Computed values

At the r2SCAN molecular dynamics level, the recoil ejection of NH from the surface of AlN (10-10) bearing one NH2 on every topmost Al atom and one H on every topmost N atom (NH with 3 N-Al bonds to the surface given a translational kick straight out along the normal, its N starting 2.61 Å under the highest atom, in a 0.93 nm² cell at 0 K) (remark: not checked against measurements) shows an outward kinetic energy left to the NH once it has escaped (estimated after a recoil of 11.36 eV) of 0.60 eV.